Computed values

Nb migration by the interstitial mechanism in Ta4N3 (space group I4/mmm) (vacancy-ordered rock-salt structure) was studied in PBEsol on r2SCAN geometries (remark: not checked against measurements), where its E$_m$ in the (001) plane equals 2.20 eV, its E$_m$ (3D) equals 3.04 eV and its solution energy at the highest saddle point, relative to bulk Nb equals 10.95 eV.